Q: What does LAK ΔSCF on r2SCAN geometries give for a hydroxyl's O at interstitial H (charge +1) in amorphous In-Ga mixed oxide with a molar In-to-Ga ratio of 1:2 (remark: a learned potential made the glass; some sites include a lasting rearrangement of the glass)?
A: The O 1s XPS BE shift variability between sites (1 SD, n = 8) is 0.32 eV.

Task: estimate the HSE06 (relaxed in HSE06) result for O-vacancy defect in a-In-Ga-Zn-O of metal composition In:Ga:Zn = 2:3:1 (atomic) (174-atom sample no. 8, Fermi level at the conduction band minimum, against ½O2) (remark: a learned potential made the glass; not checked against measurements).
Answer: minimum formation energy among the sites for charge 0 2.32 eV

Q: What does CCSD(T)//ωB97X-D3(BJ) give for the gas-phase reaction TaBr₅ + HI → TaBr₄I + HBr (remark: the same calculation in ωB97M-V missed its lab check on activation energies; its basis overbinds saddles with such heavy atoms, so the barrier is probably too low)?
A: The enthalpy barrier at 298 K with respect to the free reactants on the singlet potential energy surface is 13.1 kJ mol⁻¹.

Task: estimate the rev-vdW-DF2//r2SCAN+rVV10 result for bis(ethylcyclopentadienyl)ruthenium adsorbed on a full inhibitor layer of acetic acid (bound by AcOH + OH* → C2H3O2* + H2O; 3.4 per nm²) on a-WO₃ with 4.1 OH/nm² (W native oxide model) (1.46 nm² cell) (remark: not checked against measurements; may be too low, as electrons probably enter the slab's coarsely sampled conduction band; one patch of a glass that a learned potential made).
Answer: energy change on adsorption of the intact molecule (negative if bound) -0.79 eV